formula & case & method & remark & result \\
\hline
CH on CsCl-type RuSi(110) with mixed Ru/Si termination & A = 0.97 nm² & optB88-vdW//rev-vdW-DF2 & not checked against measurements & mean formation energy per adsorbate (12.3 per nm², against CH4(g) and H2(g)) 1.80 eV \\
NH adsorbate layer on the mixed Mo–Si termination of tetragonal MoSi₂(110) & A = 1.25 nm² & rev-vdW-DF2 & not checked against measurements; the surface itself rearranges; at best metastable in rev-vdW-DF2; may be far too high, as forms that rebuild the surface were set aside & mean formation energy per adsorbate (13.6 per nm², against NH3(g) and H2(g)) 0.03 eV; mean formation energy per adsorbate (15.2 per nm², against NH3(g) and H2(g)) 0.29 eV \\
an adlayer of CN on Si-terminated CoSi2(111) & 1.12 nm² cell & RPBE//rev-vdW-DF2 & not checked against measurements; the surface itself rearranges; at best metastable in rev-vdW-DF2; lies above a mixture of thinner and denser layers in rev-vdW-DF2 & mean formation energy per adsorbate (12.6 per nm², against CH4(g), NH3(g) and H2(g)) 3.72 eV \\
Si-terminated (021) surface of C49-TiSi₂ (indexed with a < c < b) with a layer of adsorbed Cl atoms & A = 1.36 nm² & RPBE//rev-vdW-DF2 & not checked against measurements; the surface itself rearranges; may be far too high, as forms that rebuild the surface were set aside & mean formation energy per adsorbate (12.5 per nm², against Cl2(g)) -1.19 eV \\
NH₂* on Mo(111) & A = 1.2 nm² & rev-vdW-DF2 & - & mean formation energy per adsorbate (0.8 per nm², against NH3(g) and H2(g)) -1.22 eV; mean formation energy per adsorbate (3.3 per nm², against NH3(g) and H2(g)) -1.22 eV; mean formation energy per adsorbate (5.8 per nm², against NH3(g) and H2(g)) -1.19 eV; mean formation energy per adsorbate (7.5 per nm², against NH3(g) and H2(g)) -1.14 eV; mean formation energy per adsorbate (9.2 per nm², against NH3(g) and H2(g)) -1.03 eV; mean formation energy per adsorbate (11.6 per nm², against NH3(g) and H2(g)) -0.84 eV \\
chlorine adatom layer on the silicon-terminated (112) surface of the tetragonal polymorph of WSi₂ & A = 1.24 nm² & r2SCAN+rVV10//rev-vdW-DF2 & not checked against measurements; the surface itself rearranges & mean formation energy per adsorbate (6.4 per nm², against Cl2(g)) -2.29 eV; mean formation energy per adsorbate (8.0 per nm², against Cl2(g)) -2.11 eV; mean formation energy per adsorbate (9.6 per nm², against Cl2(g)) -1.98 eV; mean formation energy per adsorbate (10.5 per nm², against Cl2(g)) -1.91 eV \\
an adlayer of RhCp on Rh(211) & 1.07 nm² cell & RPBE//rev-vdW-DF2 & not checked against measurements & mean formation energy per adsorbate (0.9 per nm², against Rh(s), CH4(g) and H2(g)) 5.54 eV; mean formation energy per adsorbate (1.9 per nm², against Rh(s), CH4(g) and H2(g)) 5.61 eV; mean formation energy per adsorbate (2.8 per nm², against Rh(s), CH4(g) and H2(g)) 6.00 eV; mean formation energy per adsorbate (3.7 per nm², against Rh(s), CH4(g) and H2(g)) 6.35 eV \\
layer of atomically adsorbed nitrogen on the (010) face of NiSi terminated by Ni and Si (indexed with b < a < c) & A = 1.16 nm² & r2SCAN+rVV10//rev-vdW-DF2 & not checked against measurements; may be too high, as it was run without spin & mean formation energy per adsorbate (0.9 per nm², against N2(g)) -1.20 eV; mean formation energy per adsorbate (3.5 per nm², against N2(g)) -1.25 eV; mean formation energy per adsorbate (5.2 per nm², against N2(g)) -1.20 eV; mean formation energy per adsorbate (6.9 per nm², against N2(g)) -1.19 eV \\
CH₃O adlayer on the Si-terminated Mo₅Si₃ (110) facet & A = 1.01 nm² & r2SCAN+rVV10//rev-vdW-DF2 & not checked against measurements & mean formation energy per adsorbate (1.0 per nm², against CH4(g), H2O(g) and H2(g)) -0.05 eV; mean formation energy per adsorbate (2.0 per nm², against CH4(g), H2O(g) and H2(g)) -0.02 eV; mean formation energy per adsorbate (3.0 per nm², against CH4(g), H2O(g) and H2(g)) 0.01 eV; mean formation energy per adsorbate (6.0 per nm², against CH4(g), H2O(g) and H2(g)) 0.15 eV; mean formation energy per adsorbate (8.0 per nm², against CH4(g), H2O(g) and H2(g)) 0.23 eV; mean formation energy per adsorbate (9.0 per nm², against CH4(g), H2O(g) and H2(g)) 0.33 eV \\
Al(CH₃)* on Ru(101̄1) & A = 0.93 nm² & RPBE//rev-vdW-DF2 & not checked against measurements & mean formation energy per adsorbate (9.7 per nm², against Al(s), CH4(g) and H2(g)) -0.49 eV; mean formation energy per adsorbate (10.8 per nm², against Al(s), CH4(g) and H2(g)) -0.23 eV \\
BH* on Ni(111) & A = 0.85 nm² & RPBE//rev-vdW-DF2 & not checked against measurements; lies above a mixture of thinner and denser layers in rev-vdW-DF2 & mean formation energy per adsorbate (16.5 per nm², against BH3(g) and H2(g)) -0.97 eV \\
an adlayer of NH on Al/Rh-terminated RhAl(110) & 1.01 nm² cell & optB88-vdW//rev-vdW-DF2 & not checked against measurements & mean formation energy per adsorbate (1.0 per nm², against NH3(g) and H2(g)) -0.34 eV; mean formation energy per adsorbate (4.0 per nm², against NH3(g) and H2(g)) -0.34 eV; mean formation energy per adsorbate (5.9 per nm², against NH3(g) and H2(g)) -0.29 eV; mean formation energy per adsorbate (7.9 per nm², against NH3(g) and H2(g)) -0.19 eV \\
Al-terminated (110) facet of γ-phase TiAl with adsorbed F atoms & A = 1.37 nm² & rev-vdW-DF2 & not checked against measurements; lies above a mixture of thinner and denser layers in rev-vdW-DF2 & mean formation energy per adsorbate (4.4 per nm², against F2(g)) -4.39 eV \\
CHC adsorbed on Al/Sc-terminated Al₃Sc(111) & A = 1.16 nm² & rev-vdW-DF2 & not checked against measurements; the surface itself rearranges & mean formation energy per adsorbate (6.9 per nm², against CH4(g) and H2(g)) 3.02 eV \\
CH adlayer on the N-terminated ε-TaN(101̄1) surface & A = 1.12 nm² & r2SCAN+rVV10//rev-vdW-DF2 & not checked against measurements & mean formation energy per adsorbate (10.7 per nm², against CH4(g) and H2(g)) 1.88 eV \\
atomic Br adlayer on the Si-terminated ZrSi₂(021) surface (c < a < b) & A = 0.92 nm² & rev-vdW-DF2 & not checked against measurements & mean formation energy per adsorbate (7.6 per nm², against Br2(g)) -1.75 eV; mean formation energy per adsorbate (8.7 per nm², against Br2(g)) -1.65 eV; mean formation energy per adsorbate (9.8 per nm², against Br2(g)) -1.59 eV \\